Crystal  Space group  System  Method  Result
Mo2Ta2W  I4mm  -  DFT-PBE  density of states within about 0.2 eV of the Fermi level 0.500 states/eV per atom
Ca2O6TiV  P4/mmm  pressurized to 3 GPa  DFT-HSE06  computed band gap 0.00 eV